Formula	System	Functional	Remark	Result
amorphous gallium-zinc oxide (1:2 Ga:Zn)	O atom (bonded to 3 Zn; 1.72 Å from the defect) at interstitial H (charge +1; as a hydroxyl; nearest metals Ga at 2.4 Å, Zn at 2.4 Å, Zn at 2.5 Å, Zn at 2.9 Å and Zn at 3.0 Å)	HSE06 on r²SCAN geometries	such values missed their lab check; a learned potential made the glass; includes a lasting rearrangement of the glass	C_Q (e²qQ/h) of ¹⁷O 3.03 MHz
amorphous 2:3:1 indium-gallium-zinc oxide	O atom (bonded to 2 In and 1 Ga; 3.01 Å from the defect) at interstitial H (charge -1; as a hydroxyl; nearest metals In at 2.6 Å, In at 2.7 Å, In at 2.7 Å, In at 2.8 Å and In at 2.9 Å)	DFT-r2SCAN	such values missed their lab check; a learned potential made the glass; it may ionize in a larger cell; metals trap two of the electrons, and in HSE06 such forms are almost never as stable as charge +1; includes a lasting rearrangement of the glass	C_Q (e²qQ/h) of ¹⁷O 6.02 MHz; quadrupolar asymmetry 0.31
amorphous indium-gallium oxide (2:1 In:Ga)	O atom (bonded to 2 In and 1 Ga; 2.58 Å from the defect) at interstitial H (charge +1; as a hydroxyl; nearest metals In at 2.5 Å, In at 2.6 Å, In at 2.7 Å, In at 2.7 Å and Ga at 3.2 Å)	LAK on r²SCAN geometries	such values missed their lab check; a learned potential made the glass	C_Q (e²qQ/h) of ¹⁷O 4.13 MHz
amorphous indium-gallium oxide (1:5 In:Ga)	O atom (bonded to 3 Ga at 1.86 to 1.94 Å) (the higher in coupling of 2 such), defect-free, quenched sample 7	LAK on r²SCAN geometries	such values missed their lab check; a learned potential made the glass	C_Q (e²qQ/h) of ¹⁷O 5.01 MHz
amorphous In-Zn oxide (In:Zn = 1:2)	O atom (bonded to 1 In and 3 Zn; 3.40 Å from the defect) at interstitial H (charge -1; as a hydroxyl; nearest metals Zn at 2.2 Å, Zn at 2.5 Å, Zn at 2.6 Å, In at 2.8 Å and In at 2.9 Å)	HSE06 on r²SCAN geometries	such values missed their lab check; a learned potential made the glass; it may ionize in a larger cell; metals trap two of the electrons, and in HSE06 such forms are almost never as stable as charge +1	C_Q (e²qQ/h) of ¹⁷O 1.95 MHz
amorphous gallium-zinc oxide (2:1 Ga:Zn)	O atom (bonded to 2 Ga and 1 Zn; 2.82 Å from the defect) at an O vacancy (charge +2; the missing O was bonded to 2 Ga and 1 Zn; nearest metals Ga at 2.3 Å, Ga at 2.5 Å, Ga at 2.6 Å, Zn at 3.1 Å and Ga at 3.4 Å)	DFT-r2SCAN	such values missed their lab check; a learned potential made the glass	C_Q (e²qQ/h) of ¹⁷O 6.33 MHz; quadrupolar asymmetry 0.34
amorphous 1:3:2 indium-gallium-zinc oxide	O atom (bonded to 1 In, 2 Ga and 1 Zn; 2.93 Å from the defect) at an O vacancy with one H 3.6 Å away (charge -1; as H on metal; the missing O was bonded to 1 Ga and 3 Zn; the metals nearest to the vacant site are Zn at 1.2 Å, Ga at 1.6 Å, Zn at 2.4 Å, Ga at 3.0 Å and Ga at 3.5 Å)	DFT-r2SCAN	such values missed their lab check; a learned potential made the glass; metals trap two of the electrons, and in HSE06 such forms are almost never as stable as charge +1	C_Q (e²qQ/h) of ¹⁷O -2.45 MHz; quadrupolar asymmetry 0.74
amorphous In-Ga oxide (In:Ga = 3:1)	O atom (bonded to 3 In and 1 Ga; 2.91 Å from the defect) at an O vacancy holding two H (charge 0; as two H on metals; the missing O was bonded to 3 In and 1 Ga; nearest metals Ga at 2.1 Å, In at 2.2 Å, In at 2.2 Å, In at 2.3 Å and In at 3.6 Å)	HSE06 on r²SCAN geometries	such values missed their lab check; a learned potential made the glass	C_Q (e²qQ/h) of ¹⁷O 1.47 MHz
amorphous gallium-zinc oxide (5:1 Ga:Zn)	O atom (bonded to 2 Ga and 1 Zn at 1.87 to 1.99 Å) (the higher in coupling of 2 such), defect-free, quenched sample 7	LAK on r²SCAN geometries	such values missed their lab check; a learned potential made the glass	C_Q (e²qQ/h) of ¹⁷O 5.08 MHz
amorphous 2:1:2 indium-gallium-zinc oxide	O atom (bonded to 1 Ga and 2 Zn; to 1 In, 1 Ga and 2 Zn without the defect; 2.77 Å from the defect) at interstitial H (charge -1; as a hydroxyl; nearest metals Ga at 2.3 Å, Zn at 2.4 Å, In at 2.9 Å, Zn at 3.1 Å and In at 3.3 Å)	HSE06 on r²SCAN geometries	such values missed their lab check; a learned potential made the glass; the structure isn't a minimum in HSE06; metals trap two of the electrons, and in HSE06 such forms are almost never as stable as charge +1; includes a lasting rearrangement of the glass	C_Q (e²qQ/h) of ¹⁷O 5.22 MHz
amorphous indium-zinc oxide (1:3 In:Zn)	O atom (bonded to 4 Zn; 2.84 Å from the defect) at an O vacancy with one H 3.2 Å away (charge -1; as H on metal; the missing O was bonded to 4 Zn; the metals nearest to the vacant site are Zn at 1.5 Å, Zn at 1.6 Å, Zn at 2.0 Å, Zn at 2.7 Å and Zn at 3.2 Å)	DFT-r2SCAN	such values missed their lab check; a learned potential made the glass; it may ionize in a larger cell; metals trap two of the electrons, and in HSE06 such forms are almost never as stable as charge +1; the sign means little, as η is near 1	C_Q (e²qQ/h) of ¹⁷O -2.10 MHz; quadrupolar asymmetry 0.95
a-Ga₂O₃	O atom (of a hydroxyl; neighbours Ga at 1.92 Å (which has 3 O), Ga at 1.96 Å (5 O); H at 0.978 Å; 0.98 Å from the defect) at interstitial H (charge -1; as a hydroxyl; nearest metals Ga at 2.5 Å, Ga at 2.5 Å, Ga at 2.8 Å, Ga at 2.9 Å and Ga at 3.1 Å)	HSE06 on r²SCAN geometries	such values missed their lab check; a learned potential made the glass; metals trap two of the electrons	C_Q (e²qQ/h) of ¹⁷O 7.07 MHz; quadrupolar asymmetry 0.32
amorphous indium-zinc oxide (1:1 In:Zn)	O atom (bonded to 1 In and 3 Zn; 3.43 Å from the defect) (the higher in coupling of 2 such) at an O vacancy holding one H (charge -1; as H on metal; the missing O was bonded to 1 In and 2 Zn; nearest metals Zn at 1.7 Å, In at 1.9 Å, Zn at 2.0 Å, Zn at 3.1 Å and Zn at 3.4 Å)	HSE06 on r²SCAN geometries	such values missed their lab check; a learned potential made the glass; it may ionize in a larger cell; metals trap two of the electrons, and in HSE06 such forms are almost never as stable as charge +1	C_Q (e²qQ/h) of ¹⁷O 2.02 MHz
amorphous indium-zinc oxide (5:1 In:Zn)	O atom (bonded to 4 In; 3.08 Å from the defect) at an O vacancy holding two H (charge +2; as one H on metal and a hydroxyl; the missing O was bonded to 2 In and 1 Zn; nearest metals Zn at 1.9 Å, In at 2.3 Å, In at 2.5 Å, Zn at 2.7 Å and In at 3.4 Å)	DFT-r2SCAN	such values missed their lab check; a learned potential made the glass	C_Q (e²qQ/h) of ¹⁷O 2.35 MHz; quadrupolar asymmetry 0.78
amorphous gallium-zinc oxide (1:5 Ga:Zn)	O atom (bonded to 4 Zn; 2.78 Å from the defect) at an O vacancy holding two H (charge 0; as two H on metals; the missing O was bonded to 4 Zn; nearest metals Zn at 1.6 Å, Zn at 2.1 Å, Zn at 2.1 Å, Zn at 2.7 Å and Zn at 3.5 Å)	DFT-r2SCAN	such values missed their lab check; a learned potential made the glass; includes a lasting rearrangement of the glass	C_Q (e²qQ/h) of ¹⁷O -1.12 MHz; quadrupolar asymmetry 0.49
amorphous indium-gallium oxide (1:2 In:Ga)	O atom (bonded to 3 Ga at 1.81 to 1.97 Å) (the higher in coupling of 2 such), defect-free, quenched sample 4	LAK on r²SCAN geometries	such values missed their lab check; a learned potential made the glass	C_Q (e²qQ/h) of ¹⁷O 5.01 MHz
amorphous 1:4:1 indium-gallium-zinc oxide	O atom (bonded to 3 Ga; 2.66 Å from the defect) at an O vacancy (charge 0; the missing O was bonded to 3 Ga; nearest metals Ga at 1.4 Å, Ga at 1.7 Å, Ga at 2.0 Å, Ga at 3.3 Å and Ga at 3.7 Å)	LAK on r²SCAN geometries	such values missed their lab check; a learned potential made the glass; includes a lasting rearrangement of the glass	C_Q (e²qQ/h) of ¹⁷O 5.94 MHz
amorphous 3:2:1 indium-gallium-zinc oxide	O atom (bonded to 1 In, 1 Ga and 1 Zn; 3.31 Å from the defect) at an O vacancy (charge 0; the missing O was bonded to 3 In; nearest metals In at 1.7 Å, In at 2.0 Å, In at 2.3 Å, Ga at 3.0 Å and Ga at 3.5 Å)	HSE06 on r²SCAN geometries	such values missed their lab check; a learned potential made the glass; the sign means little, as η is near 1	C_Q (e²qQ/h) of ¹⁷O 4.42 MHz
InGaZnO₄ (amorphous, quench rate = 270 K/ps)	O atom (bonded to 2 In and 2 Ga; 2.87 Å from the defect) at an O vacancy with one H 4.0 Å away (charge +1; as H on metal; the missing O was bonded to 1 In and 2 Zn; the metals nearest to the vacant site are Zn at 1.8 Å, In at 2.2 Å, Zn at 2.3 Å, In at 2.8 Å and Ga at 3.1 Å)	HSE06 on r²SCAN geometries	such values missed their lab check; a learned potential made the glass; includes a lasting rearrangement of the glass	C_Q (e²qQ/h) of ¹⁷O 3.81 MHz
amorphous 3:1:1 indium-gallium-zinc oxide	O atom (bonded to 1 In, 1 Ga and 1 Zn at 1.86 to 2.19 Å), defect-free, quenched sample 8	r²SCAN with semicore states	such values missed their lab check; a learned potential made the glass	C_Q (e²qQ/h) of ¹⁷O 4.98 MHz
amorphous indium-gallium oxide (1:1 In:Ga)	O atom (bonded to 2 In and 1 Ga; 3.21 Å from the defect) at interstitial H (charge -1; as H on metal; nearest metals In at 1.8 Å, In at 2.1 Å, In at 3.1 Å, Ga at 3.3 Å and Ga at 3.3 Å)	DFT-r2SCAN	such values missed their lab check; a learned potential made the glass; usually not the lowest form at this charge; includes a lasting rearrangement of the glass	C_Q (e²qQ/h) of ¹⁷O 2.84 MHz; quadrupolar asymmetry 0.74
amorphous indium-zinc oxide (2:1 In:Zn)	O atom (bonded to 2 In and 2 Zn; 3.67 Å from the defect) at an O vacancy holding one H (charge +1; as H on metal; the missing O was bonded to 3 In and 1 Zn; nearest metals In at 2.3 Å, In at 2.4 Å, In at 2.4 Å, Zn at 2.7 Å and In at 2.9 Å)	HSE06 on r²SCAN geometries	such values missed their lab check; a learned potential made the glass; the structure isn't a minimum in HSE06; includes a lasting rearrangement of the glass	C_Q (e²qQ/h) of ¹⁷O 2.65 MHz
amorphous In-Ga-Zn oxide (In:Ga:Zn = 1:1:4)	O atom (bonded to 1 Ga and 3 Zn; to 1 Ga and 2 Zn without the defect; 2.69 Å from the defect) at interstitial H (charge -1; as H on metal; nearest metals Zn at 1.9 Å, In at 1.9 Å, Zn at 2.2 Å, Zn at 2.5 Å and Zn at 3.2 Å)	DFT-r2SCAN	such values missed their lab check; a learned potential made the glass; usually not the lowest form at this charge; includes a lasting rearrangement of the glass	C_Q (e²qQ/h) of ¹⁷O 3.71 MHz; quadrupolar asymmetry 0.26
amorphous 4:1:1 indium-gallium-zinc oxide	O atom (bonded to 4 In; 2.75 Å from the defect) at an O vacancy holding two H (charge 0; as two H on metals; the missing O was bonded to 3 In and 1 Zn; nearest metals In at 2.2 Å, Zn at 2.2 Å, In at 2.3 Å, In at 2.5 Å and Ga at 3.2 Å)	DFT-r2SCAN	such values missed their lab check; a learned potential made the glass	C_Q (e²qQ/h) of ¹⁷O 2.89 MHz; quadrupolar asymmetry 0.27